First-principles data

[MS0] Ag₂GeMgS₄ (No. 82), substitutional P on the S site (PS), site fraction 1/16: computed widest gap near the Fermi level = 1.032 eV, computed gap between filled and empty levels = 0.560 eV
[r2SCAN] copper iron diselenide (No. 111): computed widest gap near the Fermi level = 0.454 eV, computed gap between filled and empty levels = 0.454 eV
[HSE06] gallium(III) antimonide, substitutional Cu on the Ga site (CuGa), site fraction 1/16: computed widest gap near the Fermi level = 0.643 eV, computed gap between filled and empty levels = 0.000 eV [observed: undoped GaSb (sphalerite, F-43m): band gap 0.72 eV]
[LDA] Ga3AlN3P (Pm), neutral N interstitial, 32-atom cell: computed widest gap near the Fermi level = 0.603 eV, computed gap between filled and empty levels = 0.000 eV
[HSE06] Ba₂MoO₈W (No. 82), substitutional N on the O site (NO) (next to 1 W), site fraction 1/16: computed widest gap near the Fermi level = 2.516 eV, computed gap between filled and empty levels = 2.169 eV, net spin moment of the cell = 1 μB, largest spin moment on one atom = 0.625 μB
[OFR2] Cu₂O₈Sr₅ (No. 139), neutral N interstitial (Nᵢ), supercell of 45 atoms: computed widest gap near the Fermi level = 0.247 eV, computed gap between filled and empty levels = 0.000 eV
[PBEsol] LuNbO₈Si₂ (No. 82), neutral Lu vacancy (VLu), supercell of 60 atoms: computed widest gap near the Fermi level = 2.658 eV, computed gap between filled and empty levels = 0.017 eV
[HSE06] Ag₂Ga₂S₃Te (No. 5): computed widest gap near the Fermi level = 1.948 eV, computed gap between filled and empty levels = 1.948 eV
[HSE06] paratellurite (tellurium(IV) oxide), substitutional Cr on the Te site (CrTe), site fraction 1/8: computed widest gap near the Fermi level = 2.746 eV, net spin moment of the cell = 2 μB [observed: undoped TeO2 (α, P41212): optical gap 3.75 eV]
[r2SCAN] Na3Ca3InP4 (P63mc), Tl substituting for In, 1 in 4: computed widest gap near the Fermi level = 1.147 eV, computed gap between filled and empty levels = 1.147 eV
[HSE06] Mg2GeO4 (Fd-3m), Te substituting for Mg, 1 in 16: computed widest gap near the Fermi level = 2.425 eV, computed gap between filled and empty levels = 1.861 eV [observed: Mg2GeO4 (spinel, Fd-3m): optical gap 5.1 eV (film, spectroscopic ellipsometry)]
[TASK] Pb5CdSe3Te3 (P1), neutral Pb vacancy (next to 5 Se and 1 Te), 24-atom cell: computed widest gap near the Fermi level = 1.533 eV, computed gap between filled and empty levels = 0.000 eV